Within LAK on r²SCAN geometries, a Ga atom (bonded to 5 O; 3.78 Å from the defect) at an O vacancy holding two H (charge +2; as one H on metal and a hydroxyl; the missing O was bonded to 3 Ga; nearest metals Ga at 1.8 Å, Ga at 1.9 Å, Ga at 2.2 Å, Ga at 2.8 Å and Ga at 2.9 Å) in am-Ga2O3 (remark: such values missed their lab check; a learned potential made the glass) is found to have a quadrupole coupling C_Q of ⁷¹Ga of -18.6 MHz.